Simulation summary

| formula | system | theory | remark | result |
|---|---|---|---|---|
| dissociation of adsorbed MoOCl4 into adsorbed MoCl4 and O on Cl-precovered Mo(321) (7.2 Cl atoms per nm²) | 1.11 nm² surface supercell | harmonic transition-state theory on r²SCAN+rVV10//rev-vdW-DF2 | the same calculation in rev-vdW-DF2 missed its lab check on clean surfaces' barriers; the layer rearranges into a higher form than its reference, and a lower one may exist; any barrier to entering the layer is left out; further bonds break past the saddle | log10 of the reaction probability per collision from the gas (300 °C, if the layer doesn't block it) 0.0 |
| CH3OH(a) → CH2OH(a) + H(a) on Ru(0001) precovered with 1.3 1,5-COD/nm² | 1.59 nm² cell, cod: 1,5-cyclooctadiene | harmonic transition-state theory on optB88-vdW//rev-vdW-DF2 | the same calculation in rev-vdW-DF2 missed its lab check on clean surfaces' barriers; any barrier to entering the layer is left out | log10 of the reaction probability per collision from the gas (300 °C, if the layer doesn't block it) -5.6 |
| the reaction IrCl(CO)3* → IrCl(CO)2* + CO* on Si-terminated IrSi(011) (axes b < a < c) precovered with 7.6 Si per nm² | 1.57 nm² cell | harmonic transition-state theory on RPBE//rev-vdW-DF2 | only an estimate, as no saddle converged; may be too fast, as any rise to the separated fragments isn't counted | log10 of the reaction probability per collision from the gas (300 °C) 0.0 |
| the reaction Al(CH3CH(CH2)CH3)3* → Al(CH3CH(CH2)CH3)2* + CH3CH(CH2)CH3* on Al-terminated θ-CuAl2(001) precovered with 1.6 dmap per nm² | 1.83 nm² cell, dmap: 1-dimethylamino-2-propoxide | harmonic transition-state theory on r²SCAN+rVV10//rev-vdW-DF2 | the same calculation in rev-vdW-DF2 missed its lab check on clean surfaces' barriers; the surface itself rearranges; the layer rearranges into a higher form than its reference, and a lower one may exist; may be too fast, as any rise to the separated fragments isn't counted | log10 of the reaction probability per collision from the gas (300 °C, if the layer doesn't block it) -3.1 |
| reaction Rh(acac)(cod)* → Rh(acac)* + cod* on Rh(111) precovered with 5.1 O per nm² | 1.57 nm² cell, acac: acetylacetonate, cod: 1,5-cyclooctadiene | harmonic transition-state theory on rev-vdW-DF2 | this method missed its lab check on clean surfaces' barriers; the barrier may be far too high, as the path may not begin at the reactant's lowest pose; any barrier to entering the layer is left out; only an estimate, as no saddle converged; may be too fast, as any rise to the separated fragments isn't counted | log10 of the reaction probability per collision from the gas (300 °C, if the layer doesn't block it) -7.1 |
| reaction Co(acac)3* → Co(CH3C(O)CHC(CH2)O)(acac)2* + H* on Si-terminated CoSi2(111) precovered with 5.4 Cl per nm² | 1.49 nm² cell, acac: acetylacetonate | harmonic transition-state theory on optB88-vdW//rev-vdW-DF2 | the same calculation in rev-vdW-DF2 missed its lab check on clean surfaces' barriers; any barrier to entering the layer is left out; may be too fast, as any rise to the separated fragments isn't counted | log10 of the reaction probability per collision from the gas (300 °C, if the layer doesn't block it) -4.2 |
| Cl loss from SiH2Cl2* to give SiH2Cl* and Cl* on the Si-terminated (110) facet of Mo3Si already carrying 17.7 Mo adatoms per nm² | 1.35 nm² surface supercell | harmonic transition-state theory on optB88-vdW//rev-vdW-DF2 | the same calculation in rev-vdW-DF2 missed its lab check on clean surfaces' barriers; may be too fast, as any rise to the separated fragments isn't counted; a reactant or product has no intact minimum; further bonds break past the saddle | log10 of the reaction probability per collision from the gas (300 °C) 0.0 |
| reaction Ru(dmbd)(CO)3* → Ru(CO)3* + dmbd* on Al-terminated RuAl(100) precovered with 22.3 Ru per nm² | 1.61 nm² cell, dmbd: 2,3-dimethylbutadiene | harmonic transition-state theory on optB88-vdW//rev-vdW-DF2 | the same calculation in rev-vdW-DF2 missed its lab check on clean surfaces' barriers; the surface itself rearranges; the layer rearranges into a higher form than its reference, and a lower one may exist; the search may have missed a lower arrangement of the layer; no saddle was found on the path; may be too fast, as any rise to the separated fragments isn't counted | log10 of the reaction probability per collision from the gas (300 °C) 0.0 |